Simulation summary

formula; space group; case; method; remark; step energy per unit length relative to that of the close-packed B step (triangular microfacet), as a ratio
cubic nickel; Fm-3m; {100}-microfaceted close-packed step (A step) on the (111) surface, not reconstructed, height of one monolayer; LDA on rescaled PBEsol geometries; "the same calculation in r2SCAN+rVV10 missed its lab check; not resolved from 1"; 1.05